Computed values

At the DFT-PBEsol level, the (110) surface of Nb-Co-Cu compound NbCo<sub>2</sub>Cu (Fm-3m) (8.2 Å thick film) shows an average DOS within approximately ±0.2 eV of the Fermi level of 0.791 states/eV per atom.

According to AM05, the (100) surface of Mg2LaInSi (I4mm) (8.8 Å film) has an average DOS within approximately ±0.2 eV of the Fermi level of 0.744 states/eV per atom.